{"formula": "TiWVC2", "sg": "R3m", "case": "under biaxial strain of +3.6% in the (0001) plane", "xc": "DFT-r2SCAN", "mean atomic volume [Å³ per atom]": 11.7}